[LDA on r²SCAN+rVV10 geometries] shorted VN/KNbO3/VN ferroelectric capacitor (tetragonal P4mm film, all layers (001)-oriented), 16 cation planes thick, ending in NbO2 below and KO above, rock-salt VN strained to fit the film, started as one domain, polarized away from the top interface (remark: the same calculation in HSE06 missed its lab check; sensitive to the k-mesh; carriers spilled into the film in r2SCAN+rVV10, so barriers and fields reflect a pinned band edge, not the interface): EC − EF at the interface that the polarisation points away from = -0.52 eV, Φn (P pointing toward the interface) = -0.31 eV, φBp at the interface where P points from the electrode into the film = 2.05 eV, φBp at the interface where P points from the film into the electrode = 1.83 eV
[ωB97M-V//r²SCAN+rVV10] low-cristobalite SiO2(101) with 4.9 single silanol groups per square nanometre, reaction O-Ni(iPr-amd)* + H2 → O-NiH* + HiPr-amd (co-reactant's ligand exchange; following O-H* + Ni(iPr-amd)2 → O-Ni(iPr-amd)* + HiPr-amd; the grafted Ni is bonded to one O and one OH of the surface; iPr-amd = N,N'-diisopropylacetamidinato), surface supercell of 1.63 nm² (remark: r2SCAN+rVV10 missed its lab check on barriers; a spin crossing wasn't calculated; the reference surface isn't in its lowest form; the reference surface relaxed to a lower form; the saddle may be that of another motion): apparent barrier referenced to separated reactants = 0.71 eV, energy barrier of the reverse surface reaction, from adsorbed products = 1.13 eV, effective energy barrier including the desorption step (largest climb from any state to any later state) = 1.65 eV
[r²SCAN on HSE06 geometries] rutile SnO2, Ag(Sn) defect, charge -1, spin 1, about D2h symmetry, nucleus: Sn with 6 O at 2.02 to 2.08 Å, 3.19 Å from the atom with the most spin, mean of 2 alike (remark: the isotropic part lacks core polarization): Fermi contact term of the ¹¹⁹Sn hyperfine interaction = 108 MHz, ¹¹⁹Sn dipolar hyperfine coupling T (A∥ = a_iso + 2T) = -2.35 MHz
[r²SCAN-D4//rev-vdW-DF2] sublimation Al2(C11H21N3Si2)2(Me)2(s) → Al2(C11H21N3Si2)2(Me)2(g) (C11H21N3Si2 has SMILES C[Si](C)(C)N=c1cccc([N-][Si](C)(C)C)[n-]1), crystal of discrete molecules packed in P21/c, 4 f.u. in the primitive cell (remark: the same calculation in rev-vdW-DF2 missed its lab check on differences between like compounds): E_sub (no ZPE or thermal corrections) = 139.4 kJ mol⁻¹, sublimation enthalpy at 298 K, estimated as the static lattice energy magnitude minus 2RT = 134.4 kJ mol⁻¹, DFT-D4 dispersion term in the electronic sublimation energy = 109.0 kJ mol⁻¹
[r2SCAN] a-In–Ga–Zn–O with cation ratio In:Ga:Zn = 4:1:1, Ga atom (bonded to 5 O; 3.59 Å from the defect) at an O vacancy with one H 3.6 Å away (charge -1; as H on metal; the missing O was bonded to 2 In, 1 Ga and 1 Zn; the metals nearest to the vacant site are Zn at 1.8 Å, In at 1.8 Å, Zn at 2.5 Å, In at 2.7 Å and In at 3.5 Å) (remark: such values missed their lab check; a learned potential made the glass; it may ionize in a larger cell; metals trap two of the electrons, and in HSE06 such forms are almost never as stable as charge +1): ⁷¹Ga C_Q = 15.6 MHz, η (EFG) = 0.48
[r2SCAN] Ta substituting for Ru in amorphous Ru72B28, mean across local environments, one per site (remark: this method missed its lab check; a learned potential made the glass; some hops differ from the host atom's; only 2 sites gave a value; sites were chosen for an easy hop of the host's atom): activation energy of the vacancy hop relative to that of Ru itself (difference in barriers minus vacancy binding) = -0.43 eV
[r²SCAN + defect scattering theory] CoSi2 in Fm-3m, #225, Mg on Si's site near Si on Co's site (remark: not checked against measurements): residual resistivity increase per at.% of defects, dilute limit = 9.47 μΩ cm per at.%
[r²SCAN with half a core hole] low-density non-crystalline InGaZnO4 (mass density 5.24 g/cm³), O atom (neighbours Ga at 1.85 Å (which has 4 O), Zn at 1.95 Å (4 O), In at 2.01 Å (5 O)), melt-quench model no. 6, without defects, 1 eV smearing, energy calibration from the experimental ZnO peak position (remark: not checked against measurements; a learned potential made the glass): peak absorption cross section at the oxygen K edge (1st peak out of 3) = 0.91 Mb, O K-edge XAS intensity at the top of peak 2 of 3 (as a cross section) = 1.30 Mb, O K-edge NEXAFS cross section at the 3rd of 3 maxima = 0.53 Mb